First-principles data

At the r²SCAN level, Na₃Au₅S₄ in Ccce shows a calculated VBM–CBM gap of 2.45 eV.

At the HSE level, Rb₂BaSnTe₄ in P2₁2₁2 shows a calculated VBM–CBM gap of 1.72 eV.

At the r²SCAN level, Ga₂Sn₂GeO₃N₄ in P6₃/mmc shows a calculated VBM–CBM gap of 0.88 eV.

According to r²SCANh, LuSc₃Se₄ in Pm3̄m has a calculated VBM–CBM gap of 0.00 eV.

According to r²SCAN, W₂RhPt₃ in C2 has a calculated VBM–CBM gap of 0.00 eV.

At the HSE level, Bi₂GaAsTe₆ in R3̄ shows a calculated VBM–CBM gap of 0.79 eV.

According to HSE, Na2W2O7 in P21 has a calculated VBM–CBM gap of 3.72 eV.

According to HSE, Sb₂O₂BrF in P1̄ has a calculated VBM–CBM gap of 3.57 eV.

At the G0W0 with spin-orbit coupling level, KInP₂ in P2₁ shows a calculated VBM–CBM gap of 2.01 eV.

According to HSE, GeW₂S₆ in P3̄m1 has a calculated VBM–CBM gap of 0.48 eV.

At the r²SCAN+rVV10 level, K₃TaSeS₃ in R3c shows a calculated VBM–CBM gap of 2.84 eV.

According to HSE, LiAg₂SbSeS₃ in Pc has a calculated VBM–CBM gap of 1.71 eV.